With r2SCAN, we obtain for Mg3TaPt12 in P4/mmm a hyperbolic bandwidth of 0.00 eV and an avg. Im ε_inter for λ from 800 to 2500 nm of 39.

With r2SCAN, we obtain for La2Mg4IrCu in #38 a hyperbolic bandwidth of 0.00 eV and an avg. Im ε_inter for λ from 800 to 2500 nm of 36.

Calculations on Y5GeTe5 in #12 with r²SCAN+rVV10 yield a hyperbolic bandwidth of 0.00 eV and an avg. Im ε_inter for λ from 800 to 2500 nm of 2.2.

Calculations on Ba2Ag5Al5 in #38 with r2SCAN yield a hyperbolic bandwidth of 0.00 eV and an avg. Im ε_inter for λ from 800 to 2500 nm of 35.

Calculations on HfMnAl5 in #123 with r2SCAN yield a hyperbolic bandwidth of 0.00 eV and an avg. Im ε_inter for λ from 800 to 2500 nm of 43.

With r2SCAN, we obtain for Mg3RhAg2 in #164 a hyperbolic bandwidth of 0.00 eV and an avg. Im ε_inter for λ from 800 to 2500 nm of 42.

With r2SCAN, we obtain for Mg4Au3Ga in P4/mmm a hyperbolic bandwidth of 0.00 eV and an avg. Im ε_inter for λ from 800 to 2500 nm of 40.

With r2SCAN, we obtain for PdAl2 in #139 a hyperbolic bandwidth of 0.32 eV and an avg. Im ε_inter for λ from 800 to 2500 nm of 22.

With r²SCAN+rVV10, we obtain for YScBiTe in R3m a hyperbolic bandwidth of 0.02 eV and an avg. Im ε_inter for λ from 800 to 2500 nm of 13.

Calculations on Fe2RuGa in P4/mmm with r2SCAN yield a hyperbolic bandwidth of 0.00 eV and an avg. Im ε_inter for λ from 800 to 2500 nm of 39.

Calculations on Ba2Zn2Sn in #65 with r2SCAN yield a hyperbolic bandwidth of 0.00 eV and an avg. Im ε_inter for λ from 800 to 2500 nm of 28.

Calculations on HfTi2Mo in #123 with r2SCAN yield a hyperbolic bandwidth of 0.00 eV and an avg. Im ε_inter for λ from 800 to 2500 nm of 37.